Computed values

Compound; Symmetry; System; Functional; Remark; Result
Al2 Ge1 La8(100); No. 12; 8.8 Å thick film; DFT-PBEsol; -; N(E) within ~0.2 eV of E_F 1.320 states/eV per atom
Ca1 In4 Mg1 Ni2(010); No. 38; 6.3 Å thick film; hybrid DFT (HSE06); -; N(E) within ~0.2 eV of E_F 0.492 states/eV per atom
Ge2 W1 Zr2(100); No. 127; 6.8 Å thick film; DFT (r2SCAN); -; N(E) within ~0.2 eV of E_F 0.868 states/eV per atom
Al3 Nb2 Ru1(10-10); No. 194; 13.4 Å thick film; optB88-vdW; -; N(E) within ~0.2 eV of E_F 0.673 states/eV per atom
V2MoO6; P42/mnm; (001) surface, 8.2 Å film; DFT (r2SCAN); -; N(E) within ~0.2 eV of E_F 0.540 states/eV per atom
In1 Sc1 Sr1(100); No. 129; 12.3 Å thick film; DFT-PBEsol; -; N(E) within ~0.2 eV of E_F 0.968 states/eV per atom
β1-Ni3Si; -; -; hybrid DFT (HSE06); -; "N(E) within ~0.2 eV of E_F 0.333 states/eV per atom; ⟨v_F⟩ 1.929 10⁵ m/s"
Hf1 In1 N1 Ti1(11-20); No. 164; 7.9 Å thick film; DFT (r2SCAN); doubtful; N(E) within ~0.2 eV of E_F 0.556 states/eV per atom
4H-Ag(11-20); -; 4.3 Å thick film; DFT (r2SCAN); doubtful; N(E) within ~0.2 eV of E_F 0.447 states/eV per atom
Au1 Ba1 Mg2(11-20); No. 160; 9.6 Å thick film; hybrid DFT (HSE06); -; N(E) within ~0.2 eV of E_F 0.668 states/eV per atom
Al1 Fe2 Zn1(100); No. 119; 5.4 Å thick film; hybrid DFT (HSE06); -; "N(E) within ~0.2 eV of E_F 0.244 states/eV per atom; largest on-site spin moment 3.137 μ_B"
P1 Ru1 Sr1 Zn1; No. 129; -; HSEsol+SOC; -; N(E) within ~0.2 eV of E_F 0.335 states/eV per atom
Cr2 Mn1 V1(110); No. 216; 6.0 Å thick film; DFT (r2SCAN); doubtful: the run may have ended in a false, metastable or unconverged electronic or spin state; "N(E) within ~0.2 eV of E_F 0.859 states/eV per atom; DOS spin polarization near E_F 15.96 %; largest on-site spin moment 3.724 μ_B"
Al4 Cu1 Ir2(0001); No. 166; 13.3 Å thick film; HLE17; doubtful: the k-mesh, or the interpolation on it, may be too coarse; N(E) within ~0.2 eV of E_F 0.338 states/eV per atom
Al2 Nb1 Ta2(100); No. 127; 13.9 Å thick film; DFT-PBEsol; -; N(E) within ~0.2 eV of E_F 0.632 states/eV per atom
SnGe4C; I-4m2; -; hybrid DFT (HSE06); -; N(E) within ~0.2 eV of E_F 0.086 states/eV per atom
YAuAgIn; F-43m; (110) surface, 9.7 Å film; DFT (r2SCAN); -; N(E) within ~0.2 eV of E_F 0.508 states/eV per atom
Al12 Re1(001); No. 204; 11.2 Å thick film; DFT (r2SCAN); -; N(E) within ~0.2 eV of E_F 0.348 states/eV per atom
Al1 Mn1; -; (100)-cut slab, film thickness ~8 Å, plane indexed on the ordered lattice, Sn replacing the outermost Al atoms; DFT (LDA); -; "N(E) within ~0.2 eV of E_F 0.776 states/eV per atom; DOS spin polarization near E_F -2.27 %; largest on-site spin moment 2.365 μ_B"
TaNb6Mo2; C2/m; (100) surface, 4.9 Å film; DFT-PBEsol; -; N(E) within ~0.2 eV of E_F 0.909 states/eV per atom
AlB2-type TaB2; No. 191; -; BLYP; -; "N(E) within ~0.2 eV of E_F 0.333 states/eV per atom; ⟨v_F⟩ 8.788 10⁵ m/s"
Ba1 Cu2 Ga1 S4(100); No. 121; 6.3 Å thick film; hybrid DFT (HSE06); -; N(E) within ~0.2 eV of E_F 0.511 states/eV per atom
Al1 Nb1 Ni1 Ru1; No. 216; -; DFT (LDA); -; "N(E) within ~0.2 eV of E_F 0.998 states/eV per atom; ⟨v_F⟩ 2.847 10⁵ m/s"
Al2 Ga2 Mg1(100); No. 139; 6.2 Å thick film; r2SCAN+SOC; -; N(E) within ~0.2 eV of E_F 0.340 states/eV per atom